First-principles data

With LAK, we obtain for O in place of N in the a-SiO2 stack between TaN(001) electrodes, with an added 4.0 O/nm² (site in the electrode's interface layer (interface 1), CN(Ta) = 5, 8.0×10¹³ cm⁻²) (remark: one site in one model; only its sign was checked against measurements) a shift in electron barrier height (positive if the EWF increases) of -0.04 eV.

Calculations on Ti-alloyed polar Pca2₁ ZrO2 with Ti on 6.25% of cation sites ((001) film, ε_xx = ε_yy = +1%, single SQS cell (Zr30Ti2O64)) with r2SCAN+rVV10 yield a cell volume normalized per cation site of 34.13 Å³, an average polar distortion amplitude per anion, measured from the fluorite positions of 0.258 Å and a (σ_xx + σ_yy)/2 with z along the plane normal, tensile positive of 3.7 GPa.

With B2GP-PLYP-D3(BJ)//ωB97X-D3(BJ), we obtain for the gas-phase electron-impact dissociative ionization PF2 + e⁻ → F⁺ + PF + 2e⁻ (remark: not checked against measurements) a thermodynamic threshold (T = 0 K) of 22.42 eV.

With scalar-relativistic MP2, we obtain for a free pair of neutral calcium and platinum atoms (lowest electronic state found, head-on collision, vs. center-of-mass energy) (remark: not checked against measurements; lacks spin-orbit coupling, which matters here) a minimum internuclear distance at a collision energy of 1 eV of 1.704 Å, a minimum internuclear distance at a collision energy of 3 eV of 1.642 Å, a minimum internuclear distance at a collision energy of 10 eV of 1.506 Å, a minimum internuclear distance at a collision energy of 30 eV of 1.321 Å and a minimum internuclear distance at a collision energy of 100 eV of 1.077 Å.

Calculations on an In atom (neighbours O at 2.10, 2.14, 2.16, 2.20, 2.38 and 2.47 Å; nearest metal In at 3.17 Å; 4.55 Å from the defect) at an O vacancy (charge +1; the missing O was bonded to 1 In and 2 Ga; nearest metals Ga at 1.7 Å, In at 2.1 Å, Ga at 2.4 Å, Ga at 2.7 Å and Ga at 3.5 Å) in amorphous In-Ga oxide (In:Ga = 3:1) with r²SCAN (remark: a learned potential made the glass; this form is never the stable one in HSE06) yield a s-orbital spin population in the atom's PAW sphere of 0.003 electrons, a l = 1 projected spin population in the atom's PAW augmentation sphere of 0.001 electrons and a n_d↑ − n_d↓ in the atom's PAW sphere of 0.001 electrons.

Calculations on the complexation equilibrium [Cu(H2O)4]⁺ + CHN4⁻ ⇄ [Cu(CHN4)(H2O)2] + 2 H2O in water (ligand, in any protonation state: tetrazolate) with ωB97M-V/C-PCM//B3LYP-D4 with no outer waters (remark: the same calculation in ωB97M-V/SMD missed its lab check; a structure keeps a stray imaginary mode) yield a log10 of the stability constant at 25 °C of 8.3.

With r2SCAN ΔSCF, we obtain for an O atom (neighbours Ga at 1.82 Å (which has 4 O), Zn at 1.95 Å (4 O), Ga at 1.96 Å (3 O); 3.04 Å from the defect) at an O vacancy (charge 0; the missing O was bonded to 1 In and 2 Ga; nearest metals Ga at 1.5 Å, In at 1.7 Å, Ga at 2.5 Å, Zn at 3.3 Å and In at 3.4 Å) in amorphous InGaZnO4 of low density (5.53 g/cm³) (remark: not checked against measurements; a learned potential made the glass) an O 1s binding energy relative to the average for oxygen in the defect-free film of -0.14 eV.

With ωB97M(2)//PBE0-D3(BJ), we obtain for the gas-phase reaction Hf(OiPr)4 → Hf(OH)(OiPr)3 + propene (remark: not checked against measurements) a ΔH_rxn at 298 K of 71.7 kJ mol⁻¹.

With r2SCAN+rVV10//rev-vdW-DF2, we obtain for CH3CO* → CH3C* + O* on Ru(0001) (remark: the same calculation in rev-vdW-DF2 missed its lab check) a forward activation barrier from the adsorbed reactant of 0.86 eV.

With r²SCAN, we obtain for Pt2CaGe2 [P4/nmm, #129] (remark: not checked against measurements; the lattice has imaginary phonons at 295 K in one or more functionals) a Ca-s fraction of the projected DOS at the Fermi energy of 1 %, a Ca-p fraction of the projected DOS at the Fermi energy of 1 %, a Ca d-orbital share of the PDOS at E_F of 7 %, a Pt-s fraction of the projected DOS at the Fermi energy of 4 %, a Pt-p fraction of the projected DOS at the Fermi energy of 5 % and a Pt d-orbital share of the PDOS at E_F of 34 %.

Calculations on the gas-phase reaction RhHF2 → RhF + HF with ωB97M-V//PBE0-D3(BJ) (remark: not checked against measurements; spin-orbit coupling is treated only roughly; the program warned about an electronic state) yield a ΔH_rxn at 298 K of 57.0 kJ mol⁻¹, a Gibbs free energy of reaction at 298 K and 1 bar of 21 kJ mol⁻¹, a Gibbs free energy of reaction at 500 K and 1 bar of -4 kJ mol⁻¹ and a Gibbs free energy of reaction at 700 K and 1 bar of -29 kJ mol⁻¹.

Calculations on an O atom (bonded to 4 Ga; 3.28 Å from the defect) at an O vacancy (charge +2; the missing O was bonded to 4 Ga; nearest metals Ga at 2.1 Å, Ga at 2.2 Å, Ga at 2.3 Å, Ga at 2.4 Å and Ga at 3.3 Å) in amorphous Ga2O3 with r²SCAN (remark: such values missed their lab check; a learned potential made the glass) yield a ¹⁷O quadrupole coupling constant (C_Q) of -1.38 MHz and an asymmetry η_Q of the quadrupole coupling tensor of 0.66.

Calculations on a Ga atom (bonded to 5 O at 1.88 to 2.01 Å) in a-InGaZnO (In:Ga:Zn = 3:1:1) (melt-quench model no. 2, without defects) with r²SCAN (remark: such values missed their lab check; a learned potential made the glass) yield a gallium-71 quadrupolar coupling C_Q of 7.2 MHz and an asymmetry η_Q of the quadrupole coupling tensor of 0.14.

With r²SCAN, we obtain for a free-standing 1.21 nm diameter [2-1-10] nanowire of WC [P-6m2] (32 atoms per repeat, as W16C16) (remark: not checked against measurements; magnetic here, unlike the bulk, perhaps spuriously) an E − E_bulk per atom at 0 K of 0.919 eV per atom and an excess energy normalized by the nominal surface area at 0 K of 4.25 J/m2.

With r²SCAN, we obtain for Al on In's site with added H near the interface of amorphous HfO2 on amorphous In3GaZn2O8 (1.5 Å into the amorphous In3GaZn2O8 from interface 1) (remark: one site in one model; the passivant doesn't stay bonded at the defect; its depth differs with its charge; not checked against measurements) a defect passivation energy, H2 molecule reference, mid-gap Fermi level of amorphous In3GaZn2O8 (negative = energy released) of -1.64 eV.

With ωB97M-V//r2SCAN+rVV10, we obtain for the reaction [C6H5N]H* + HfCl4 → [C6H5N]HfCl3* + HCl at a full inhibitor layer of aniline (bound by aniline + OH* → C6H6N* + H2O; 3.9 per nm²) on amorphous Ta2O5 with 4.7 OH/nm² (slab cell with a surface area of 1.27 nm²) (remark: not checked against measurements; one patch of a glass that a learned potential made; the slab has a lower form) an E_TS relative to the separated reactants of 1.20 eV, a ΔE‡ (from the adsorbed state) of 1.87 eV, a ΔE_rxn (separated reactants → adsorbed products) of 0.98 eV and an overall energy change of reaction from isolated reactants to isolated products of 1.02 eV.